First-principles data

Task: estimate the HSE06 result for the neutral V<sub>Sb</sub> defect (site 4 of 5) in rhombohedral In<sub>8</sub>As<sub>3</sub>Sb<sub>5</sub> in R3m, #160 (simulation box of 48 atoms).
Answer: calculated HOMO-LUMO energy gap ΔE<sub>HL</sub> 0.000 eV

Task: estimate the PBEsol result for the neutral V<sub>Al</sub> defect in orthorhombic Al<sub>2</sub>Zr<sub>5</sub>Sb in Fmmm, #69 (32-atom host supercell, chemical potentials taken from the elemental phases).
Answer: defect formation energy 2.50 eV